LAK on r2SCAN geometries predicts that a Ga atom (bonded to 5 O; 2.81 Å from the defect) at an O vacancy (charge +2; the missing O was bonded to 1 In and 2 Ga; nearest metals Ga at 2.2 Å, Ga at 2.4 Å, Ga at 2.8 Å, Ga at 2.8 Å and In at 2.9 Å) in amorphous indium gallium oxide with an atomic In:Ga ratio of 1:5 (remark: such values missed their lab check; a learned potential made the glass) has a ⁷¹Ga C_Q of 9.6 MHz.
HSE06 on r2SCAN geometries predicts that a Ga atom (bonded to 4 O and 1 H; to 4 O without the defect; 1.81 Å from the defect) at interstitial H (charge -1; as H on metal; nearest metals Ga at 1.7 Å, Ga at 1.8 Å, Ga at 2.8 Å, Ga at 3.0 Å and Ga at 3.6 Å) in amorphous gallium zinc oxide with an atomic Ga:Zn ratio of 5:1 (remark: such values missed their lab check; a learned potential made the glass; usually not the lowest form at this charge; includes a lasting rearrangement of the glass; the sign means little, as η is near 1) has a ⁷¹Ga C_Q of 15.6 MHz.
LAK on r2SCAN geometries predicts that a Ga atom (bonded to 5 O at 1.84 to 2.27 Å) in amorphous In-Ga-Zn oxide (In:Ga:Zn = 3:2:1) (defect-free, quenched sample 4) (remark: such values missed their lab check; a learned potential made the glass) has a ⁷¹Ga C_Q of 16.6 MHz.
r²SCAN predicts that a Ga atom (bonded to 4 O; 2.83 Å from the defect) at interstitial H (charge -1; as H on metal; nearest metals Zn at 1.7 Å, In at 1.8 Å, Ga at 2.8 Å, Ga at 2.9 Å and Ga at 3.4 Å) in amorphous 1:4:1 indium-gallium-zinc oxide (remark: such values missed their lab check; a learned potential made the glass; usually not the lowest form at this charge) has a ⁷¹Ga C_Q of -15.0 MHz and an EFG tensor asymmetry of 0.66.
r2SCAN with semicore states predicts that a Ga atom (bonded to 4 O at 1.83 to 1.85 Å) in a-Ga<sub>2</sub>O<sub>3</sub> (defect-free quenched configuration #8) (remark: such values missed their lab check; a learned potential made the glass) has a ⁷¹Ga C_Q of 16.2 MHz.
r²SCAN gives a Ga atom (bonded to 4 O; 3.42 Å from the defect) at an O vacancy (charge +2; the missing O was bonded to 2 In and 1 Ga; nearest metals Ga at 2.0 Å, In at 2.1 Å, In at 2.5 Å, In at 3.0 Å and In at 3.2 Å) in amorphous indium gallium oxide with an atomic In:Ga ratio of 1:2 (remark: such values missed their lab check; a learned potential made the glass; the sign means little, as η is near 1) a ⁷¹Ga C_Q of 14.9 MHz and an EFG tensor asymmetry of 0.98.
HSE06 on r2SCAN geometries predicts that a Ga atom (bonded to 4 O; 1.68 Å from the defect) at an O vacancy (charge +2; the missing O was bonded to 2 Ga and 1 Zn; nearest metals Ga at 1.7 Å, Ga at 2.3 Å, Zn at 2.5 Å, Ga at 3.4 Å and Zn at 3.7 Å) in amorphous 2:3:1 indium-gallium-zinc oxide (remark: such values missed their lab check; a learned potential made the glass; includes a lasting rearrangement of the glass) has a ⁷¹Ga C_Q of 15.3 MHz.
r²SCAN predicts that a Ga atom (bonded to 4 O; 3.62 Å from the defect) at an O vacancy (charge +2; the missing O was bonded to 2 Ga and 1 Zn; nearest metals Zn at 1.7 Å, Ga at 2.2 Å, Ga at 2.6 Å, Ga at 3.1 Å and Zn at 3.1 Å) in amorphous gallium zinc oxide with an atomic Ga:Zn ratio of 2:1 (remark: such values missed their lab check; a learned potential made the glass; includes a lasting rearrangement of the glass) has a ⁷¹Ga C_Q of -23.3 MHz and an EFG tensor asymmetry of 0.02.